Simulation summary

| crystal | symmetry | system | theory | remark | isotropic hyperfine parameter a(⁶⁹Ga) [MHz] | Ga-69 dipolar hyperfine constant A_dip (A∥ = A_iso + 2A_dip) [MHz] |
|---|---|---|---|---|---|---|
| wurtzite gallium nitride | - | Fe(Ga)–Ca(Ga) pair, charge 0, spin 2, about Cs symmetry, nucleus: Ga with 4 N at 1.94 to 1.96 Å, 3.21 Å from the atom with the most spin, mean of 2 alike | PBEsol on HSE06 geometries | the isotropic part lacks core polarization | 13.2 | 1.78 |
| beta-gallium oxide | C2/m, no. 12 | Fe(Ga)–Ca(Ga) pair, charge -1, spin 5/2, on the Ga site with 6 O at a mean 2.00 Å and the Ga site with 6 O at a mean 2.00 Å, about C1 symmetry, nucleus: Ga with 4 O at 1.80 to 1.86 Å, 3.33 Å from the atom with the most spin | r²SCAN on HSE06 geometries | the isotropic part lacks core polarization; in a test radical the isotropic part was over 25% off the all-electron value | 15.8 | 1.26 |